{"compound": "Ti2FeRh5B2", "space_group": "P4/mbm", "method": "DFT-r2SCAN", "unscreened plasma frequency [eV]": 2.91, "rms electron group velocity at E_F [×10⁵ m/s]": 2.82, "product of electrical resistivity ρ and carrier mean free path λ [×10⁻¹⁶ Ω m²]": 17.6, "lowest Drude plasma frequency [eV]": 1.56, "maximum plasma energy ħω_p [eV]": 4.53, "ρλ along the most favorable axis [×10⁻¹⁶ Ω m²]": 7.37}
{"compound": "BaMn2Bi2", "space_group": "I4/mmm", "method": "r2SCAN+rVV10", "Mn-projected spin moment magnitude from a calculation with spin-orbit coupling [Bohr magnetons]": 4.25}
{"compound": "NiInGa2", "space_group": "Cmcm", "method": "DFT-r2SCAN", "abs(C_Q) for In [MHz]": 297, "highest ν_NQR(In) [MHz]": 45.9, "gallium electric field gradient (V_zz) [×10²¹ V/m²]": 2.85, "(V_xx − V_yy)/V_zz at the Ga site": 0.60, "abs(C_Q) for Ga [MHz]": 11.8, "highest ν_NQR(Ga) [MHz]": 6.23}
{"compound": "Li4RuTcO6", "space_group": "C2", "method": "DFT-HSE06", "calculated smallest valence-to-conduction band separation at the same k-point [eV]": 2.15}
{"compound": "K2Tl2ZnF6", "space_group": "C2/m", "method": "DFT-HSE06", "calculated smallest valence-to-conduction band separation at the same k-point [eV]": 4.95, "calculated energy gap including spin-orbit interaction [eV]": 4.35, "calculated lowest direct bandgap including spin-orbit interaction [eV]": 4.71}
{"compound": "La4Ni3Sn", "space_group": "Pmm2", "method": "DFT-r2SCAN", "DOS at the Fermi level (SOC included) [per eV per atom]": 0.82}
{"compound": "Zr3Ir", "space_group": "Cmcm", "method": "DFT-r2SCAN", "Zr 4d contribution to N(E_F) in states per eV per Zr atom": 1.15, "Ir 5d contribution to N(E_F) in states per eV per Ir atom": 0.36}
{"compound": "Bi2S6O21", "space_group": "P-1", "method": "r2SCAN+rVV10", "Bi 6s electron count per atom (filled states)": 1.9, "occupied Bi 6s band center relative to the valence band maximum [eV]": -7.78, "Bi 6p electron count per atom (filled states)": 1.1, "occupied Bi 6p band center relative to the valence band maximum [eV]": -5.94, "S 3p electron count per atom (filled states)": 1.3, "occupied S 3p band center relative to the valence band maximum [eV]": -6.42}
{"compound": "YCu2ScTe4", "space_group": "P2/m", "method": "r2SCAN+rVV10", "E_f [eV/atom]": -0.97}
{"compound": "SrMgAsF", "space_group": "P4/nmm", "method": "DFT-r2SCAN", "m_n* parallel to the (001) plane [m_e]": 0.32, "conduction-band effective mass along c [m_e]": 0.91}
{"compound": "Sn3Ge2Te6", "space_group": "R-3m", "method": "r2SCAN+rVV10", "absorptive part ε_2 of the interband dielectric function averaged from 800 to 2500 nm": 14}
{"compound": "PtAuGa", "space_group": "Imm2", "method": "DFT-r2SCAN", "Pt 5d electron count per atom (filled states)": 9.0, "occupied Pt 5d band centre relative to E_F [eV]": -3.45, "Au 5d electron count per atom (filled states)": 9.7, "occupied Au 5d band centre relative to E_F [eV]": -4.44, "Ga 4s electron count per atom (filled states)": 1.3, "occupied Ga 4s band centre relative to E_F [eV]": -7.01}